First-principles data

According to HSE06 on r²SCAN geometries, C2/m β-Ga<sub>2</sub>O<sub>3</sub> with 4.17% Ce-for-Ga substitution (1.6×10²¹ dopants per cm³) (uncharged dopants in a regular array, each next to 6 oxygen atoms, r2SCAN lattice as before doping, mirror-only site symmetry, SOC ignored) (remark: not checked against measurements) has a computed mean energy of the majority-spin Ce f level in the gap (above the valence band edge) of 3.74 eV, a computed bottom of the majority-spin Ce f level in the gap (above the valence band edge) of 3.73 eV, a computed top of the majority-spin Ce f level in the gap (above the valence band edge) of 3.74 eV, a filling of the majority-spin Ce f level in the gap of 100 % and a share on Ce of the majority-spin Ce f level in the gap of 99 %.